- Sr<sub>2</sub>PdZn (space group R3m): HSE06 calculated band gap 0.00 eV
- Mg2Si (space group Fm-3m): r2SCAN0 calculated band gap 1.35 eV; vs measured: band gap = 0.77 eV (cubic)
- Mg<sub>3</sub>Cd<sub>3</sub>Se<sub>5</sub>Te (space group P3m1), -1.6% uniaxial strain along [0001]: HSE06 calculated band gap 1.44 eV
- LaYCu<sub>2</sub>O<sub>4</sub> (space group P-3m1): r2SCANh calculated band gap 3.69 eV
- GaN (space group P4<sub>2</sub>/mnm): LDA calculated band gap 2.11 eV; vs measured: GaN (hexagonal): band gap = 3.4 eV (298 K, direct, approximate)
- CaSb<sub>2</sub>HfO<sub>6</sub> (space group R3): TM calculated band gap 3.20 eV
- CuAgAl<sub>2</sub>O<sub>4</sub> (space group P-3m1), 2 + 2 superlattice: r2SCAN calculated band gap 1.17 eV
- ZrRhNiGa (space group F-43m): LDA calculated band gap 0.00 eV